First-principles data

- Mg$_{2}$SnSiN$_{4}$ (I-4), (100) slab, 4.7 Å slab: GGA-PBEsol ionization potential 4.45 eV
- Sr2PbO4-type Cd$_{2}$SnO$_{4}$, (010) slab, 14.9 Å slab: GGA-PBEsol ionization potential 5.94 eV
- LaYO3 (P3m1), (11-20) surface, 7.6 Å film: PBE0@PBE CBM depth below vacuum 0.78 eV
- AlGaN$_{2}$ (Pca2$_{1}$), (100) slab, 11.0 Å slab: GGA-PBE surface formation energy 1.84 J/m2